r2SCAN run on V3Si5C8 (P3m1) finished: density ρ = 3.713 g/cc, average nearest-neighbor distance ⟨d_NN⟩ = 1.900 Å, unit-cell parameter a = 3.109 Å, c lattice constant = 20.80 Å, mean V-site bond distance (CN = 4) = 1.967 Å
PBEsol run on RbLiGeF6 (P312) finished: density ρ = 3.330 g/cc, average nearest-neighbor distance ⟨d_NN⟩ = 1.950 Å, unit-cell parameter a = 5.174 Å, c lattice constant = 6.000 Å, mean Ge-site bond distance (CN = 6) = 1.820 Å
r2SCAN run on PdCu5P (P4/mmm) finished: density ρ = 8.373 g/cc, average nearest-neighbor distance ⟨d_NN⟩ = 2.404 Å, unit-cell parameter a = 3.805 Å, c lattice constant = 6.235 Å, mean Pd-site bond distance (CN = 12) = 2.636 Å
PBEsol run on Rb2Li2ZrS4 (C2) finished: density ρ = 2.876 g/cc, average nearest-neighbor distance ⟨d_NN⟩ = 2.587 Å, unit-cell parameter a = 11.57 Å, cell length b = 11.94 Å, c lattice constant = 7.383 Å, cell angle beta (conventional cell) = 113.7 deg